At the r2SCANh level, Ba2TiO4 [P21/c] shows a magnetic moment of 0.0 μB per atom.
At the r2SCAN+U level, Na4Fe3O8 [P212121] shows a cell volume per atom of 11 Å³/atom.
At the DFT-r2SCAN level, NpMn2Ge2 [I4/mmm] shows a magnetic moment of 0.0 μB per atom.
According to DFT-r2SCAN, EuRu2 [Fd-3m] has a cell volume per atom of 18 Å³/atom.
According to r2SCAN+U, VWO4 [Cmmm] has a ΔEf of -2.3 eV per atom.
At the DFT-r2SCAN level, SbI3Cl6 [C2/m] (temperature: 300, doping: 20) shows a Fermi surface complexity factor at 300 K for an electron concentration of 10²⁰ cm⁻³ of 0.7, a best-to-worst-axis S²σ ratio at 300 K, at the electron concentration that maximises the best-axis S²σ of 13.6, a Nv*K* for holes (p = 10²⁰ cm⁻³, T = 300 K) of 0.1 and a peak σS² along the most favourable axis relative to σS² along the least favourable axis at equal p-type doping (300 K) of 13.1.
At the DFT-PBE level, AgYO2 [R-3m] shows a calculated electronic band gap of 2.5 eV.
At the r2SCAN+U level, RbK3Mn3F11 [Amm2] shows a crystal density of 3.31 g/cm³, an energy relative to competing phases of 35 meV per atom and a DOS at EF of 0.09 per eV per atom.
According to DFT-r2SCAN, CsAuF4 [I4/mcm] has a ΔEf of -2.0 eV per atom.
According to r2SCAN+rVV10, LuSbO4 [I41/a] has a ΔEf of -2.6 eV per atom.
At the r2SCAN+rVV10 level, AgBiS2 [R-3m] shows a crystal density of 7.24 g/cm³, an energy relative to competing phases of -3 meV per atom and an E_coh of 3.30 eV per atom. In experiments on AgBiS2 (matildite, P-3m1), the density is 6.9 g/cm³ (specific gravity of mineral).
According to DFT-r2SCAN, EuOs4B4 [P42/n] has a ΔEf of -0.4 eV per atom.
At the DFT-r2SCAN level, ZrFeSiH [P4/mmm] shows a maximum local moment m_max of 2.60 Bohr magnetons, a magnetisation μ0M of 0.00 T, a modulus of the electron spin polarization P(EF) of 0.0 % and an energy of the lowest non-ferromagnetic order relative to the ferromagnetic state of -16.1 meV per magnetic atom.
According to r2SCAN+U, Ni2AuF6 [C2/m] has a crystal density of 6.14 g/cm³.
At the DFT-r2SCAN level, Ba2MnSbO6 [I4/mmm] shows a maximum local moment m_max of 3.28 Bohr magnetons and a magnetisation μ0M of 0.35 T.
At the r2SCAN+rVV10 level, SrIBr [Pnma] shows a cell volume per atom of 33 Å³/atom.
According to DFT-PBE, Ce2Mn2Cu6Zn9 [R-3m] has a crystal density of 7.71 g/cm³, an energy relative to competing phases of 51 meV per atom, an E_coh of 2.65 eV per atom and a DOS at EF of 0.97 per eV per atom.
According to r2SCAN+U, NiFeO(PO4) [Pnma] has a ΔEf of -2.0 eV per atom.
According to r2SCAN+U, RbTiF5 [R-3c] has a calculated electronic band gap of 5.9 eV.
According to r2SCAN+rVV10, ThI2Br2 [I41md] has a ΔEf of -1.6 eV per atom.
According to DFT-PBE, Cu2MnF6 [P-3m1] has a cell volume per atom of 22 Å³/atom.
According to DFT-r2SCAN, LiRuB [Fdd2] has a magnetic moment of 0.0 μB per atom.
According to r2SCAN fit to orders, Monte Carlo, AuCrSe2 [P63/mmc] (transition: Néel) has a Néel point from a spin-model fit to magnetic orders of 141 K.
At the DFT-r2SCAN level, Sr2HgPb [Fm-3m] shows a cell volume per atom of 33 Å³/atom.